According to PET-MAD-S 1.6 (machine-learned potential), the (100) surface of WMoC in Pca21 (9.0 Å film) has a surface energy γ of 3.3 J/m2.

At the r2SCAN level, the ordered InP0.8As0.2 (100) surface in I-4 (t_film = 9.3 Å) shows a surface energy γ of 0.9 J/m2.

At the PBEsol level, the ordered Sn0.5Ge0.25Si0.25 (110) surface in I-42d (d_slab = 8.6 Å, hydrogen termination) shows a calculated smallest direct gap of 1.104 eV.

At the MS0 level, the Ti2Pd2Sn (10-11) surface in R-3m (t_film = 11.1 Å) shows a work function Φ of 3.9 eV.

According to rev-vdW-DF2, SrMgInAl2 in Imm2 has an electronic DOS in a window of about ±0.4 eV centered on the Fermi energy of 0.283 states/eV per atom.

According to r2SCAN, a neutral V_Sb center in CuSnSb in P3m1 (27-atom host supercell) has an electronic DOS in a window of about ±0.4 eV centered on the Fermi energy of 0.377 states/eV per atom.

According to r2SCAN, the Y3AgZn2 (110) surface in P4/mmm (t_film = 10.0 Å) has a surface energy γ of 1.1 J/m2.

According to PET-OMAD-S (machine-learned potential), RuPSe in P21/c has a ΔH_f of -0.5 eV/atom.

At the LDA level, a Nb_Pd center in δ-Pd2Al3 in P-3m1 (1-in-18 replacement) (remark: doubtful: it includes the strain energy of another functional's geometry) shows a substitution energy E_sub of 3.8 eV.

According to PBEsol, a thin (110)-oriented layer of MoMn2Al (t ≈ 8 Å, outermost Al atoms replaced with Ga) has a work function Φ of 4.8 eV.

At the LDA level, a Mn_Cr center in Nb3Cr in Fm-3m (1-in-8 replacement) shows an electronic DOS in a window of about ±0.4 eV centered on the Fermi energy of 1.289 states/eV per atom.

According to HSE06, a thin (10-10)-oriented layer of CaAg2In (~8 Å thick, indexed on the ordered crystal's axes) has a calculated band gap of 0.0 eV.